{"compound": "MnFe2Co3", "space_group": "No. 123", "method": "HISS", "elastic constant C13 [GPa]": 75.00, "elastic constant C33 [GPa]": 246.6, "elastic constant C44 [GPa]": 155.1, "largest spin moment on one atom [μB]": 3.868, "Poisson's ratio (Hill average)": 0.153, "longitudinal speed of sound in a polycrystal [km/s]": 6.228}
{"compound": "RbSc2Cl7", "space_group": "Cmmm", "method": "PET-MAD-S 1.6 (machine-learned potential)", "energy of formation [eV per atom]": -2.36}
{"compound": "HfFeNiSi2", "space_group": "I-4m2", "system": "-0.8% uniaxial strain along [001]", "method": "N12-SX", "density of states within about 0.2 eV of the Fermi level [states/eV per atom]": 0.265}
{"compound": "TiSi2C3", "space_group": "No. 156", "system": "5 GPa", "method": "rSCAN", "computed band gap [eV]": 1.51}
{"compound": "Zn2SeTe", "space_group": "Pmm2", "method": "HSE", "computed smallest direct gap [eV]": 2.005, "measured": "ZnSe0.5Te0.5 (alloy, F-43m): band gap = 2.12 eV"}
{"compound": "CdZn4Se2Te3", "space_group": "No. 160", "system": "under uniaxial strain of -2% in the [1-100] direction", "method": "HSE", "computed smallest direct gap [eV]": 1.006, "energy relative to the unstrained cell [meV/atom]": 2.128, "uniaxial stress, positive in tension [GPa]": -1.218}
{"compound": "ScZr3", "space_group": "Pmm2", "system": "on the lattice of YZr3", "method": "rev-vdW-DF2", "remark": "doubtful: the average over energy may be far from the value at the Fermi level itself, and can even change the other way", "density of states within about 0.2 eV of the Fermi level [states/eV per atom]": 1.005, "mean Fermi velocity [10⁵ m/s]": 2.359}
{"compound": "Ga4Se3S5", "space_group": "No. 1", "system": "(001) in-plane biaxial strain of -2.4%", "method": "GGA-PBEsol", "remark": "without LO-TO splitting", "top optical phonon [cm⁻¹]": 387}